First-principles data

LiMg3CoO5 [R3m] by r2SCAN+rVV10 -> calculated band gap 0.36 eV
Y2Re3Ir [P63/mmc] by r2SCAN meta-GGA -> formation energy -0.43 eV per atom
KNb6S8 [P-3] by r2SCAN+rVV10 -> highest plasma frequency of any direction 3.76 eV, difference between the highest and the lowest plasma frequency 3.19 eV
h-ZrRuAs by DFT (PBEsol) -> volume 16.1 Å³ per atom
hexagonal BaTiS3 [P63/mmc] by HSE06 hybrid DFT -> net magnetic moment 0.00 μB per atom
LiAlS4 [P21/c], compare: mixture by DFT (PBEsol) -> volume in PBEsol 16.46 Å³ per atom, formation energy in PBEsol -0.808 eV per atom
ZnV2MoO9 [P4/n] by r2SCAN meta-GGA -> formation energy -2.18 eV per atom
Tl2TiO3 [P21/m] by HSE06 hybrid DFT -> calculated band gap 2.91 eV
Li4ZnP2 [R-3m] by r2SCAN meta-GGA -> net magnetic moment 0.00 μB per atom
BiNbO4 [C2/c] by r2SCAN+rVV10 -> formation energy -2.34 eV per atom
BaPb2P2 [P-3m1] by r2SCAN meta-GGA -> formation energy -0.63 eV per atom
Pd5TlP [P4/mmm] by r2SCAN meta-GGA -> density 11.48 g/cm³, energy above competing phases -39 meV/atom, cohesive energy 4.16 eV/atom, states at Fermi level 0.15 per eV per atom
Zr2InC MAX phase by DFT (PBE) -> density 6.93 g/cm³, energy above competing phases -127 meV/atom, cohesive energy 6.37 eV/atom, states at Fermi level 0.27 per eV per atom [experimental value: density = 7.1 g/cm³]
CeThN2Te [P3m1] by r2SCAN meta-GGA -> density 8.25 g/cm³, energy above competing phases 87 meV/atom, cohesive energy 6.20 eV/atom
ReAlSi [Imm2] by r2SCAN+rVV10 -> density 9.98 g/cm³, energy above competing phases 26 meV/atom, cohesive energy 6.02 eV/atom
AgI3 [P-6m2], gap: HSE06, wavelength: 589, thickness: 500 by an independent-particle absorption spectrum (r2SCAN, shifted to HSE06's gap) -> calculated height of the onset of absorption above the band gap 0.97 eV, spread of the onset of absorption between polarisations 0.67 eV, absorption coefficient at 589 nm 0.02 per μm, limiting solar efficiency of a film 500 nm thick 5.5 %, refractive index at 589 nm 2.24, birefringence at 589 nm 0.864